We ran r2SCAN meta-GGA on Ti3TaRu2 (P4/mmm) and found that its nearest neighbours (Ti–Ru) is 2.65 Å and its nearest neighbours (Ti–Ta) is 2.85 Å.

We ran r2SCAN meta-GGA on PbPd2O4 (I41/a) and found that its nearest neighbours (Pd–O) is 2.00 Å and its nearest neighbours (Pb–O) is 2.34 Å.

We ran r2SCAN meta-GGA on Pd4Cu3Al2 (P-3m1) and found that its nearest neighbours (Cu–Cu) is 2.50 Å, its nearest neighbours (Cu–Al) is 2.51 Å, its nearest neighbours (Pd–Al) is 2.55 Å and its nearest neighbours (Pd–Cu) is 2.56 Å.

When K2Mg2AsP (P4mm) is calculated with r2SCAN+rVV10, the nearest neighbours (Mg–P) is 2.64 Å, the nearest neighbours (Mg–As) is 2.69 Å and the nearest neighbours (K–As) is 3.42 Å.

When TlInNpCl6 (P42nm) is calculated with r2SCAN+rVV10, the nearest neighbours (Np–Cl) is 2.61 Å, the nearest neighbours (In–Cl) is 3.07 Å and the nearest neighbours (Tl–Cl) is 3.11 Å.

We ran r2SCAN meta-GGA on Cu4AuBi (F-43m) and found that its nearest neighbours (Cu–Cu) is 2.50 Å, its nearest neighbours (Cu–Au) is 2.95 Å and its nearest neighbours (Cu–Bi) is 2.95 Å.

We ran r2SCAN meta-GGA on Sc3Cu4Sn2Si2 (Immm) and found that its nearest neighbours (Cu–Si) is 2.44 Å, its nearest neighbours (Cu–Sn) is 2.62 Å, its nearest neighbours (Sc–Cu) is 2.78 Å and its nearest neighbours (Sc–Sn) is 2.83 Å.

We ran r2SCAN meta-GGA on Rh2SnBi (Pmc21) and found that its nearest neighbours (Rh–Sn) is 2.63 Å and its nearest neighbours (Rh–Bi) is 2.68 Å.

We ran r2SCAN meta-GGA on KGeH2F8 (P-1) and found that its nearest neighbours (H–F) is 0.95 Å, its nearest neighbours (Ge–F) is 1.76 Å and its nearest neighbours (K–F) is 2.75 Å.

We ran r2SCAN meta-GGA on nisbite (NiSb2) and found that its nearest neighbours (Ni–Sb) is 2.54 Å.

When Ti3MoMn (Cmcm) is calculated with r2SCAN meta-GGA, the nearest neighbours (Ti–Mo) is 2.67 Å and the nearest neighbours (Ti–Mn) is 2.69 Å.

We ran r2SCAN meta-GGA on ZnPtSbO6 (P-31c) and found that its nearest neighbours (Pt–O) is 1.98 Å, its nearest neighbours (Sb–O) is 2.00 Å and its nearest neighbours (Zn–O) is 2.13 Å.

When ordered Cs0.5Rb0.5TlCl4 (I-4) is calculated with r2SCAN+rVV10, the nearest neighbours (Tl–Cl) is 2.46 Å, the nearest neighbours (Rb–Cl) is 3.33 Å and the nearest neighbours (Cs–Cl) is 3.42 Å.

We ran r2SCAN meta-GGA on cubic perovskite NaTaO3 and found that its nearest neighbours (Ta–O) is 1.97 Å and its nearest neighbours (Na–O) is 2.79 Å.

When CaNb2O(P4O13)(P2O7) (C2/m) is calculated with r2SCAN meta-GGA, the nearest neighbours (P–O) is 1.47 Å, the nearest neighbours (Nb–O) is 1.72 Å and the nearest neighbours (Ca–O) is 2.28 Å.

When Cs2NaAmBr6 (Fm-3m) is calculated with r2SCAN+rVV10, the nearest neighbours (Am–Br) is 2.83 Å, the nearest neighbours (Na–Br) is 2.83 Å and the nearest neighbours (Cs–Br) is 4.01 Å.

When GdMgFe2O6 (P1) is calculated with r2SCAN+U, the nearest neighbours (Fe–O) is 1.86 Å, the nearest neighbours (Mg–O) is 2.09 Å and the nearest neighbours (Gd–O) is 2.26 Å.

When Sb5(PO4)6 (P1) is calculated with r2SCAN meta-GGA, the nearest neighbours (P–O) is 1.51 Å and the nearest neighbours (Sb–O) is 1.94 Å.

When LiNiNp2S5 (Cmc21) is calculated with r2SCAN meta-GGA, the nearest neighbours (Ni–S) is 2.20 Å, the nearest neighbours (Li–S) is 2.47 Å and the nearest neighbours (Np–S) is 2.82 Å.

When Zn3GaAlSe6 (R3) is calculated with r2SCAN meta-GGA, the nearest neighbours (Zn–Se) is 2.37 Å, the nearest neighbours (Al–Se) is 2.41 Å and the nearest neighbours (Ga–Se) is 2.42 Å.

When V5Pt4Ga (P4/mmm) is calculated with r2SCAN meta-GGA, the nearest neighbours (V–Pt) is 2.70 Å, the nearest neighbours (Ga–Ga) is 2.71 Å, the nearest neighbours (Pt–Pt) is 2.71 Å and the nearest neighbours (V–V) is 2.71 Å.

When Zr2Mn3Fe (C2) is calculated with r2SCAN meta-GGA, the nearest neighbours (Mn–Mn) is 2.50 Å, the nearest neighbours (Mn–Fe) is 2.53 Å and the nearest neighbours (Zr–Fe) is 2.87 Å.

When La8CoNiRh2 (Cmmm) is calculated with r2SCAN meta-GGA, the nearest neighbours (La–Co) is 2.68 Å, the nearest neighbours (La–Ni) is 2.77 Å and the nearest neighbours (La–Rh) is 2.80 Å.

When Ba2FeSbSe5 (Pnma) is calculated with r2SCAN+rVV10, the nearest neighbours (Fe–Se) is 2.33 Å, the nearest neighbours (Sb–Se) is 2.58 Å and the nearest neighbours (Ba–Se) is 3.36 Å.